Computed values

According to LAK on r²SCAN geometries, an O atom (bonded to 1 Ga and 3 Zn; 3.22 Å from the defect) at interstitial H (charge -1; as a hydroxyl; nearest metals Zn at 2.3 Å, Zn at 2.5 Å, Zn at 2.8 Å, Zn at 3.0 Å and Zn at 3.4 Å) in amorphous GaZnO_x (Ga/Zn = 1/5) (remark: such values missed their lab check; a learned potential made the glass; metals trap two of the electrons, and in HSE06 such forms are almost never as stable as charge +1; includes a lasting rearrangement of the glass) has a ¹⁷O quadrupole coupling C_Q (eQV_zz/h) of 1.19 MHz.
At the r²SCAN+rVV10 level, ZrO2:(Ba,Mo) in the polar Pca2₁ phase, on 3.12% and 3.12% of cation sites respectively (stress-free, one quasi-random Zr30BaMoO64 cell) shows a V per cation of 34.42 Å³ and an average anion off-centring along the polar direction, relative to the fluorite sites of 0.280 angstrom.
At the HSE level, a Si vacancy with added 3 H near the interface of Si3N4 on Si(001) (3.8 Å into the Si from interface 1) (remark: one site in one model; shallow levels aren't counted) shows a charge state of lowest formation energy with E_F at the silicon valence band edge of 1 e and a charge state of lowest formation energy at the Si conduction band minimum of -1 e.
At the HSE06 on r²SCAN geometries level, an In atom (bonded to 6 O; 2.65 Å from the defect) at interstitial H (charge -1; as a hydroxyl; nearest metals Ga at 2.2 Å, Ga at 2.3 Å, In at 2.7 Å, Ga at 3.3 Å and Ga at 3.6 Å) in amorphous In-Ga oxide (In:Ga = 1:5) (remark: such values missed their lab check, which had only other elements; a learned potential made the glass; the structure isn't a minimum in HSE06; it may ionize in a larger cell; metals trap two of the electrons, and in HSE06 such forms are almost never as stable as charge +1) shows a nuclear quadrupole interaction constant C_Q(¹¹⁵In) of 282 MHz.
At the r²SCAN + T-matrix and Boltzmann transport level, interstitial Ta in diamond cubic Si in Fd-3m (charge +2, 3 unpaired electrons, no free-carrier scattering, 1e20 defects/cm³) (remark: this method missed its lab check on dopants that give free carriers; leaves out scattering by the defect's spin or reorientation) shows a lattice thermal conductivity suppression (1 − κ_L/κ_L,0) at room temperature of 71 % and a Δ(1/κ) at room temperature of 15 m K/kW.
According to r²SCAN ΔSCF on r²SCAN+rVV10 geometries, an N atom (in C10H31N5Ta; bonded to H, 2 C and Ta; donating an H bond to O) of reacted Ta(NMe2)5 (turned into C10H31N5Ta (with H from the slab, on Ga and O)) on amorphous InGaZnO4 with 6.9 OH per nm² (coverage 0.86 per nm²) (remark: not checked against measurements; one small patch, and a learned potential made the glass; the surface is metastable, as it has a lower form; other products may be lower) has a N 1s core-level shift vs. N bonded to 2 C and Ta in gas-phase Ta(NMe2)5, averaged over 5 such atoms of 0.97 eV, an initial-state part of the N 1s shift relative to N bonded to 2 C and Ta in gaseous Ta(NMe2)5, a mean over 5 such atoms of 1.45 eV and a final-state contribution to the N 1s core-level shift vs. N bonded to 2 C and Ta in gas-phase Ta(NMe2)5, averaged over 5 such atoms of -0.48 eV.
At the r²SCAN+rVV10 with HSE06 band edges + a hydrogenic model with r²SCAN's band mass level, Gd on Zn's site in MgZnSe2 in P-4m2 (an ordered alloy, with chemical potentials relative to the elements of 0 eV for Gd and 0 eV for Zn) (remark: the guest's 4f shell is frozen; not checked against measurements) shows a formation energy (charge 0, Fermi level at VBM) of -0.70 eV.
According to PBEsol on HSE06 geometries, a defect pair of Sr replacing Hf and the Cu interstitial in m-HfO2 (charge 0, spin 1/2, about C1 symmetry, nucleus: Hf with 7 O at 2.04 to 2.24 Å and 1 Cu at 2.55 Å, 2.55 Å from the atom with the most spin) has a Voronoi atomic spin population ρ of -0.005 electrons.
According to LAK ΔSCF on r²SCAN geometries, an O atom (neighbours In at 2.01 Å (which has 5 O), In at 2.05 Å (6 O), In at 2.24 Å (5 O); 3.49 Å from the defect) at an O vacancy holding one H (charge -1; as H on metal; the missing O was bonded to 3 In; nearest metals In at 2.0 Å, In at 2.1 Å, In at 2.3 Å, In at 3.1 Å and In at 3.3 Å) in amorphous mixed oxide of indium, gallium and zinc in the atomic proportions 4:1:1 (remark: not checked against measurements; a learned potential made the glass; metals trap two of the electrons, and in HSE06 such forms are almost never as stable as charge +1; includes a lasting rearrangement of the glass; without the cell's charged background, about 0.2 eV higher per unit of positive charge) has an O 1s core-level binding energy shift relative to the O average in the defect-free film of -0.95 eV.
At the HSE level, N_O near the a-Al2O3/a-InGaZnO4 interface (5.2 Å into the amorphous Al2O3 from interface 2, at a site bonded to 3 Al) (remark: one site in one model; this method missed its lab check) shows an isotropic hyperfine coupling constant A_iso of the 14N nucleus with the most spin density, charge state +4 of 47.7 MHz.
At the rev-vdW-DF2//r²SCAN+rVV10 level, the reaction H2O(g) → O(surface) + H2(g) on O/Au(111) with 1.1 O atoms nm⁻² adsorbed on the originally clean surface (0.87 nm² cell) (remark: r2SCAN+rVV10 missed its lab check) shows a mean ΔE_rxn from zero up to this coverage of 2.29 eV.
At the r²SCAN+rVV10 level, the ligand transfer F* + SiH4 → H* + SiH3F, which hands H to a top Li atom (originally bonded to 5 F) on LiF (100) (1.18 nm² cell) (remark: not checked against measurements) shows an adsorption energy E_ads prior to reaction, with negative values for exothermic adsorption of -0.23 eV and a ΔE_rxn (separated reactants → separated products, lowest-energy surface configuration found) of 1.51 eV.
According to HSE, an ordinary Hf-O bond in the near-interface region of a-HfO2 on a-SiO2, model 2 (0.9 Å into the amorphous HfO2 from interface 1, total charge 0, reaction: among the atoms of Hf-O + H2, a step that breaks Hf-O and H-H and forms Hf-O, Hf-H, Hf-O and O-H) (remark: one path at one site in one model; may include a change elsewhere in the stack; the end differs between HSE06 and r2SCAN; not checked against measurements) has an energy of the final state relative to the initial state of 0.04 eV.
At the HSE06 ΔSCF on r²SCAN+rVV10 geometries level, a surface O atom (bonded to H and 2 Al; donating an H bond to O; 2.5 Å below the adsorbate-free surface's top heavy atom) beside the adsorbed product of the step O-H* + TiCl4 → O-TiCl3* + HCl on amorphous Al2O3 with 7.2 OH per nm² (coverage 0.90 per nm²) (remark: its lab check passed, but had no case like this; one small patch, and a learned potential made the glass; the surface is metastable, as it has a lower form; the product may have lower forms) shows an O 1s core-level binding energy (CLBE, from the surface's pre-adsorption vacuum level, aligned to one measured peak) of 537.67 eV and an O 1s binding energy shift relative to the substrate peak of 1.68 eV.
According to PBEsol (partly with r²SCAN force constants) + T-matrix, Er replacing Mg in MgO in Fm-3m (charge +1) (remark: not checked against measurements; the defect's scattering is probably a little low; a charged defect's resonance can depend on the cell's size) has a lowest phonon scattering resonance frequency (sharp or broad) from phase-shift analysis of 3.9 THz.
At the HSE level, a defect pair of Mg replacing Si and P replacing Si in 4H-SiC (4H polytype, charge 0, spin 1/2, on the quasi-cubic site of Si and the quasi-cubic site of Si, about C1 symmetry, nucleus: C with 4 Si at 1.88 to 1.90 Å, 2.88 Å from the atom with the most spin) shows a smallest-magnitude principal value of the ¹³C hyperfine tensor of 10.3 MHz, a middle principal component of the carbon-13 HFC tensor (ordered by magnitude) of 10.5 MHz, a largest-magnitude principal component of the carbon-13 HFC tensor of 28.9 MHz and a core-polarization correction to the ¹³C Fermi-contact hyperfine coupling of -6.54 MHz.
At the r²SCAN with semicore states level, an O atom (bonded to 3 Ga at 1.87 to 1.90 Å) in amorphous InGaO_x (In/Ga = 1/2) (defect-free, quenched sample 6) (remark: such values missed their lab check; a learned potential made the glass) shows a ¹⁷O quadrupole coupling C_Q (eQV_zz/h) of 6.92 MHz.
According to harmonic transition-state theory on r²SCAN+rVV10//rev-vdW-DF2, the reaction Rh(acac)(CO)2* + O* → Rh(acac)(CO)* + CO2* on Rh(211) precovered with 7.9 O per nm² (1.78 nm² cell, acac: acetylacetonate) (remark: the same calculation in rev-vdW-DF2 missed its lab check on clean surfaces' barriers; the surface itself rearranges; the layer rearranges into a higher form than its reference, and a lower one may exist; the barrier may be too high, as the path starts above the reactants' lowest state; the barrier may be too low, as DFT didn't follow the whole path; DFT didn't follow the whole path; the slab's lower magnetic state isn't used; may be too fast, as any rise to the separated fragments isn't counted) has a log10 of the site-normalized forward rate constant in s⁻¹ at unit coverages, 200 °C of -9.9, a log10 of the site-normalized forward rate constant in s⁻¹ at unit coverages, 300 °C of -6.0 and a log10 of the site-normalized forward rate constant in s⁻¹ at unit coverages, 400 °C of -3.2.
At the PBE0-D3(BJ)/SMD//B3LYP-D4 level, the aqueous cleavage of the Si-N bond of SiF3-N(SiH3)2 (a cluster model of silicon nitride) by HF2⁻ (6 further explicit waters, etchant at 1 mol/L, associative path) (remark: this method missed its lab check; the change with temperature is unreliable; rough, as its top isn't a saddle; ωB97M-V's Si-N barriers are far below those from measured etch rates) shows a log10 of the Eyring rate constant per bond (s⁻¹) at 80 °C and 1 M etchant of 5.4.
At the binary-encounter-Bethe (BEB) theory on G0W0 levels//ωB97X-D3(BJ) level, gaseous CuMe (name: methylcopper) (remark: not checked against measurements) shows a total cross section for ionization by electron impact at 10 eV of 0.148 Å², a total cross section for ionization by electron impact at 12 eV of 0.597 Å², a total cross section for ionization by electron impact at 15 eV of 1.46 Å², a total cross section for ionization by electron impact at 20 eV of 2.92 Å², a total cross section for ionization by electron impact at 30 eV of 4.96 Å² and a total cross section for ionization by electron impact at 50 eV of 6.79 Å².
At the r²SCAN+rVV10 level, (001)-oriented polar orthorhombic Hf0.5Zr0.5O2 (space group Pca2_1) between short-circuited oxygen-terminated RuO2(100) electrodes (8 cation planes thick, ordered alloy, rutile RuO2 strained to fit the film, abrupt single-domain model, polarization counted from cubic fluorite, with 1/2 N added for each outermost cation at its top interface, polarized away from the top interface) (remark: not checked against measurements) shows a ratio of the out-of-plane polarization in the middle of the film to that of the bulk of 71 %.
At the r²SCAN level, H interstitial in a Mo(110)/monoclinic HfO2(010)/Mo(110) stack (3.5 Å from the electrode's outer plane at interface 1, in the monoclinic HfO2, 9.4×10¹³ per cm²) (remark: one site in one model; the defect moves or rebonds away from this site) shows a Bader electrons gained by the electrode from the defect of -0.76, a Bader partial charge of H of -0.65 e and a closest-neighbor bond length of the H atom, to Hf of 2.150 angstrom.
At the r²SCAN level, an H atom (neighbours Ga at 1.71 Å (which has 4 O), Zn at 1.74 Å (4 O); nearest O at 2.56 and 2.57 Å) at interstitial H (charge -1; as H on metal; nearest metals Ga at 1.7 Å, Zn at 1.7 Å, Ga at 3.0 Å, Ga at 3.1 Å and Ga at 3.2 Å) in amorphous GaZnO_x (Ga/Zn = 5/1) (remark: such values missed their lab check, which had only other elements; a learned potential made the glass; usually not the lowest form at this charge; includes a lasting rearrangement of the glass) shows a C_Q (e²qQ/h) of ²H of 0.069 MHz and an asymmetry η_Q of the quadrupole coupling tensor of 0.14.
According to ωB97M-V/C-PCM//B3LYP-D4, the aqueous cleavage of the Si-O bond of SiH2(GeH3)-OH (a cluster model of SiGe) by OH⁻ (3 further explicit waters, etchant at 1 mol/L, associative path) (remark: this method missed its lab check) has a Gibbs free energy barrier at 25 °C (largest rise from the reactants or any preceding minimum) of 51.3 kJ mol⁻¹ and a log10 of the Eyring rate constant per bond (s⁻¹) at 25 °C and 1 M etchant of 3.8.
At the GGA-PBEsol level, monolayer TaOI2 in the NbOI2 structure (relaxed from a polar start) (remark: not checked against measurements; it has no polar well) shows a valence band edge E_v relative to the vacuum above the top surface of -4.989 eV and a CBM energy referenced to the top-surface vacuum level of -4.080 eV.
According to r²SCAN, C at a vacancy of Ni near Ni on Al's site in Ni2Al3 in P-3m1 (replacing one 2d Al atom) (remark: another form has nearly the same energy) has a distance from the C defect atom to the nearest Ni site of the perfect lattice of 0.79 angstrom.
According to PBE0-D3(BJ)//ωB97X-D3(BJ), the gas-phase ligand exchange TiI4 + Ga(CH3)3 → Ti(CH3)I3 + Ga(CH3)2I (remark: not checked against measurements) has an enthalpy change from reactants to products at 298 K of -3.1 kJ mol⁻¹.
According to r²SCAN+rVV10, polar orthorhombic ZrO2 (space group Pca2_1) with 6.25% of the cations replaced by Sc and 3.12% of the anions replaced by H (stress-free, one quasi-random Zr30Sc2O62H2 cell, uniform polarization reversal through the tetragonal structure) (remark: this method missed its lab check; real films switch at far lower fields) has an intrinsic switching field from the maximum slope of the energy path, forward of 10.5 MV/cm and an intrinsic coercive field from the maximum slope of the switching path, backward of 9.6 MV/cm.
At the B3LYP-D4/C-PCM level, the second transition state for cleavage of the Si-N bond in the silicon nitride cluster model SiF3-NHSiH3 by aqueous HF2⁻ (4 further explicit waters, etchant at 1 mol/L, associative path; at this point: H transfer) shows an interatomic distance r(Si-N) for the bond to the departing group of 1.792 angstrom and an imaginary frequency magnitude of 430 cm^-1.
At the r²SCAN level, interstitial H in amorphous In-Sn oxide (In:Sn = 5:1) (mean over O sites bonded to 4 In) (remark: a learned potential made the glass; not checked against measurements) shows a relative energy with respect to the average oxygen site, charge +1 of 0.03 eV.
At the r²SCAN+rVV10//rev-vdW-DF2 level, the reaction Rh(CH2CHCH2)(CO)* → Rh(CH2CHCH2)* + CO* on Si-terminated MnP-type RhSi(011) (axes b < a < c) precovered with 6.3 Cl per nm² (1.58 nm² cell) (remark: the same calculation in rev-vdW-DF2 missed its lab check on clean surfaces' barriers; the barrier may be far too high, as the path may not begin at the reactant's lowest pose) shows an activation energy (E_a) relative to the adsorbed reactant state of 1.12 eV and a reverse reaction barrier with respect to separately adsorbed products of 1.21 eV.
According to ωB97X-D3(BJ), the transition state of the gas-phase oxygen transfer Ir(Me-amd)(CO) + N2O → IrO(Me-amd)(CO) + N2 (triplet path; Me-amd: N,N'-dimethylacetamidinate) has a breaking N–O bond length of 1.32 angstrom, a N-O Mayer bond order (breaking bond) of 1.14, a length of the forming Ir–O bond of 2.24 angstrom and a MBO(Ir···O) for the bond being formed of 0.41.